First-principles data

When ZrGe2O6 (space group P-31m) is calculated with r²SCAN, the a-axis length is 4.871 Å, the c-axis lattice parameter is 4.579 Å, the volumetric mass density is 5.868 g/cm³ and the avg. NN distance rNN is 1.915 Å.
We ran r²SCAN on fcc Ir (space group Fm-3m) (-1.5% axial strain in the [111] direction) and found that its a-axis length is 3.835 Å, its volumetric mass density is 22.64 g/cm³, its avg. NN distance rNN is 2.695 Å, its minimum first-shell distance around Ir is 2.695 Å, its longest Ir–neighbour distance in the first coordination sphere is 2.728 Å and its mean strain normal to the load axis is 0.343 %. In the lab, unstrained Ir (Fm-3m) shows a density of 22.56 g/cm³ (at STP). In the lab, unstrained Ir (fcc, Fm-3m) shows a = 3.84 Å (298 K).
When SnSe2 (space group R-3m) (under 3 GPa pressure) is calculated with r²SCAN+rVV10, the a-axis length is 3.778 Å, the c-axis lattice parameter is 17.92 Å, the volumetric mass density is 6.220 g/cm³, the avg. NN distance rNN is 2.688 Å, the minimum first-shell distance around Se is 2.688 Å and the longest Se–neighbour distance in the first coordination sphere is 2.688 Å. As measured, SnSe2 (trigonal, P-3m1) at ambient pressure has a density of 6.01 g/cm³.
We ran r²SCAN on Ba2PdGe (space group R3m) and found that its a-axis length is 4.533 Å, its c-axis lattice parameter is 26.80 Å, its volumetric mass density is 4.739 g/cm³ and its avg. NN distance rNN is 2.978 Å.
We ran r²SCAN on In5NP2As2 (space group R3m) and found that its a-axis length is 4.110 Å, its c-axis lattice parameter is 50.58 Å, its volumetric mass density is 5.385 g/cm³, its avg. NN distance rNN is 2.464 Å, its minimum first-shell distance around In is 2.163 Å and its longest In–neighbour distance in the first coordination sphere is 2.631 Å.
When Ta2O5 (space group Pmmn) is calculated with r²SCAN, the a-axis length is 3.836 Å, the unit-cell edge length b is 13.01 Å, the c-axis lattice parameter is 3.875 Å, the volumetric mass density is 7.590 g/cm³ and the longest O–neighbour distance in the first coordination sphere is 2.201 Å. As measured, Ta2O5 (α, orthorhombic (low)) has a density of 8.3 g/cm³.
When TiLa2MgO6 (space group C2/m) (+2.4% axial strain in the [001] direction) is calculated with r²SCAN, the a-axis length is 9.650 Å, the unit-cell edge length b is 5.509 Å, the c-axis lattice parameter is 5.727 Å, the volumetric mass density is 6.028 g/cm³, the avg. NN distance rNN is 2.061 Å and the minimum first-shell distance around Ti is 1.958 Å.
When AlGaZnS2O2 (space group C2) ((001) plane strained biaxially by +2%) is calculated with HSE, the a-axis length is 6.903 Å, the unit-cell edge length b is 9.488 Å, the c-axis lattice parameter is 4.888 Å, the volumetric mass density is 3.584 g/cm³, the avg. NN distance rNN is 1.980 Å and the minimum first-shell distance around Al is 1.784 Å.